DFT results

Task: estimate the r2SCAN meta-GGA result for Nb3CrAl2C2 (P3m1) (remark: without LO-TO splitting).
Answer: highest phonon wavenumber at q = 0 (without LO–TO splitting) 649 cm^-1

Q: What does DD-r2SCANH give for orthorhombic hafnium dioxide (Pbcn)?
A: The median optical transition energy E_med is 11.83 eV.